* Zr3ZnAl3Ge2 [P-62m]: r²SCAN reflectivity at 450 nm 55 %, reflectivity at 550 nm 52 %, reflectivity at 633 nm 52 %, reflectivity at 650 nm 51 %
* Zr<sub>2</sub>TiGa<sub>2</sub> [P4/mbm, No. 127]: r²SCAN bulk modulus K 119 GPa
* VFe<sub>2</sub>B<sub>4</sub> [Immm, No. 71]: r²SCAN N(E<sub>F</sub>) 0.38 per eV per atom
* WFe<sub>3</sub> [Fm-3m, No. 225]: r²SCAN enthalpy of formation 0.12 eV atom⁻¹
* Li2PbTeO6 [Pnn2]: r²SCAN r2SCAN band gap without spin-orbit coupling 2.03 eV
* Ba2Mn2Bi2O [P63/mmc]: r²SCAN+rVV10 Bi NQCC (absolute value) 193 MHz, highest pure quadrupole resonance frequency of bismuth 32.1 MHz, main component V<sub>zz</sub> of the EFG tensor at O 3.84 ×10²¹ V/m², asymmetry parameter of the electric field gradient at O 0.03, O NQCC (absolute value) 2.38 MHz, highest pure quadrupole resonance frequency of oxygen 0.713 MHz
* La<sub>6</sub>RuBr<sub>10</sub> [P-1, No. 2]: r²SCAN+rVV10 effective electron mass along a direction 12° from [010] 4.0 m₀, effective mass of electrons at an angle of 2° to the crystallographic a axis 6.3 m₀, electron mass 6° off the ab-plane normal 16 m₀
* FrVN<sub>2</sub> [Fd-3m, No. 227]: r²SCAN effective mass of electrons 0.38 m₀
* CH<sub>4</sub>N<sub>3</sub>Rb [Pnma, No. 62]: r²SCAN+rVV10 E<sub>hull</sub> 0.0 meV atom⁻¹, cohesive energy E<sub>c</sub> 3.99 eV atom⁻¹, density 2.69 g/cm³
* Ag<sub>3</sub>IrF<sub>6</sub> [P2<sub>1</sub>/c, No. 14]: r²SCAN shifted to the HSE06 gap b-axis refractive index at 589 nm 1.85, refractive index n for 589 nm light polarised at 9° to the c axis 1.86, index of refraction at 589 nm approximately perpendicular to the bc-plane 1.89
* NaTl-type LiGa: r²SCAN modulus of rigidity (G) 44.0 GPa, elastic modulus (E) 103 GPa, Poisson ratio 0.17, density 4.33 g/cm³, bulk modulus under hydrostatic loading 51.1 GPa, universal anisotropy index (5G_V/G<sub>R</sub> + K<sub>V</sub>/K<sub>R</sub> − 6) 0.83
* Au<sub>5</sub>Sb [P-62m, No. 189]: r²SCAN absorption cross section per unit volume of a small sphere in water from 400 to 700 nm 16 μm²/μm³, absorption cross section per unit volume of a small sphere in water from 700 to 1350 nm 3.0 μm²/μm³
* NaAg(CO<sub>3</sub>)<sub>2</sub> [R-3, No. 148]: r²SCAN energy separation between the spin-up and spin-down valence band maxima 0.14 eV, opposite-spin conduction band edge above the CBM 4.90 eV
* NiInCr<sub>4</sub>S<sub>8</sub> [F-43m, No. 216]: r²SCAN main component V<sub>zz</sub> of the EFG tensor at Ni -16.8 ×10²¹ V/m², asymmetry parameter of the electric field gradient at Ni 0.00, Ni NQCC (absolute value) 65.9 MHz, highest pure quadrupole resonance frequency of nickel 32.9 MHz, main component V<sub>zz</sub> of the EFG tensor at In 2.32 ×10²¹ V/m², asymmetry parameter of the electric field gradient at In 0.00
* Ti<sub>3</sub>Cu<sub>4</sub>In<sub>2</sub> [P-3m1, No. 164]: r²SCAN shortest Cu–Cu distance 2.49 Å, first-neighbor distance r(Ti–Cu) 2.61 Å, first-neighbor distance r(Cu–In) 2.64 Å
* SrMg<sub>5</sub>Ir<sub>2</sub> [Immm, No. 71]: r²SCAN absorption cross section per unit volume of a small sphere in water from 400 to 700 nm 23 μm²/μm³, absorption cross section per unit volume of a small sphere in water from 700 to 1350 nm 5.9 μm²/μm³
* Ba<sub>2</sub>Mg<sub>2</sub>As<sub>3</sub> [C2/m, No. 12]: r²SCAN+rVV10 effective mass of electrons 0.60 m₀
* Rb2KCdF6 [P21/c]: HSE calculated direct band gap 0.53 eV
* FeNi<sub>2</sub>Zn [Pmmm, No. 47]: r²SCAN Fe 3d PDOS at E<sub>F</sub> (states/eV/Fe atom) 0.67, Ni 3d PDOS at E<sub>F</sub> (states/eV/Ni atom) 0.44, Zn 3d PDOS at E<sub>F</sub> (states/eV/Zn atom) 0.013
* Sr3Al2ZrO9 [P-3m1]: r²SCAN enthalpy of formation -3.08 eV atom⁻¹
* Sr<sub>2</sub>Ca<sub>2</sub>Mg [I4/mmm, No. 139]: r²SCAN interband part of Im ε(ω) at a photon energy of 0.5 eV 68, interband part of Im ε(ω) at a photon energy of 0.75 eV 33, interband part of Im ε(ω) at a photon energy of 1 eV 18, interband part of Im ε(ω) at a photon energy of 1.25 eV 9.8, interband part of Im ε(ω) at a photon energy of 1.5 eV 6.3, interband part of Im ε(ω) at a photon energy of 2 eV 4.2
* Fe<sub>2</sub>AlGe [Pm-3m, No. 221]: r²SCAN real part of the dielectric constant at a wavelength of 633 nm 1.1, imaginary part of the dielectric constant at a wavelength of 633 nm 21
* K<sub>3</sub>LiPu<sub>2</sub>O<sub>6</sub> [C2/m, No. 12]: HSE calculated direct band gap 2.96 eV
* LaTiSi2O7 [C2]: HSE calculated direct band gap 3.31 eV
* FeSn<sub>2</sub>V<sub>3</sub>(PO<sub>4</sub>)<sub>6</sub> [P1, No. 1]: r²SCAN+U shifted to the HSE06 gap calculated offset of the absorption onset above the band gap 0.03 eV, absorption threshold for vertical transitions at α = 10 μm⁻¹ 2.16 eV, 589 nm absorption coefficient due to k-conserving transitions 0.00 per μm, ideal solar conversion efficiency of a 0.5 micron thick PV cell without phonon-assisted absorption 15.2 %
* Ta<sub>4</sub>CoAl [P4/mcc, No. 124]: r²SCAN resistivity × MFP, worst axis 18.2 ×10⁻¹⁶ Ω m²
* Ag<sub>2</sub>Co<sub>3</sub>F<sub>8</sub> [C2/m, No. 12]: r²SCAN+U shifted to the HSE06 gap absorption threshold for vertical transitions at α = 1 μm⁻¹ 4.31 eV, calculated offset of the absorption onset above the band gap 1.14 eV, absorption threshold for vertical transitions at α = 10 μm⁻¹ 5.55 eV, 589 nm absorption coefficient due to k-conserving transitions 0.00 per μm, ideal solar conversion efficiency of a 0.5 micron thick PV cell without phonon-assisted absorption 0.3 %
* Sr2MnAlS5 [#1]: r²SCAN second-order elastic constant C<sub>24</sub> 0.0 GPa, second-order elastic constant C<sub>25</sub> 4.2 GPa, second-order elastic constant C<sub>26</sub> 0.0 GPa, second-order elastic constant C<sub>34</sub> 0.0 GPa, second-order elastic constant C<sub>35</sub> -1.5 GPa, second-order elastic constant C<sub>36</sub> 0.0 GPa
* Ta<sub>3</sub>Mo<sub>5</sub> [P2/m, No. 10]: r²SCAN free-carrier plasma energy without interband screening 6.16 eV, unscreened plasma energy (minimum over polarisation directions) 5.78 eV, lowest plasmon energy 10.91 eV, plasmonic figure of merit −ε′/ε″ at 633 nm 0.06, solar absorptivity of the opaque material 35 %, T<sub>lum</sub> (film thickness 10 nm) 17 %
* Sr<sub>2</sub>AlHO<sub>3</sub> [I4mm, No. 107]: r²SCAN m<sub>h</sub>* (ab plane) 0.87 m₀
* Y4RhIn [F-43m]: r²SCAN interband part of Im ε(ω) at a photon energy of 0.5 eV 82, interband part of Im ε(ω) at a photon energy of 0.75 eV 41, interband part of Im ε(ω) at a photon energy of 1 eV 38, interband part of Im ε(ω) at a photon energy of 1.25 eV 33, interband part of Im ε(ω) at a photon energy of 1.5 eV 21, interband part of Im ε(ω) at a photon energy of 2 eV 17
* LaZr<sub>2</sub>Ag [P4mm, No. 99]: r²SCAN modulus of rigidity (G) 31.7 GPa, elastic modulus (E) 82.6 GPa, Poisson ratio 0.30, density 7.13 g/cm³, bulk modulus under hydrostatic loading 69.5 GPa, universal anisotropy index (5G_V/G<sub>R</sub> + K<sub>V</sub>/K<sub>R</sub> − 6) 0.79